Computed values

Compound	Space group	System	Functional	Result
Pb₄Hf₃O₁₀	#139	-	MACE-MPA-0 (machine-learned potential)	average volume per atom 15.0 Å^3/atom
ordered Cd₀.₄Hg₀.₆S₀.₄Se₀.₆	#8	-3.6% (100) biaxial strain, out-of-plane dimension fixed	N12	strain-induced change in total energy 29.32 meV per atom; average of the two in-plane principal stresses (tension taken as positive) -4.814 GPa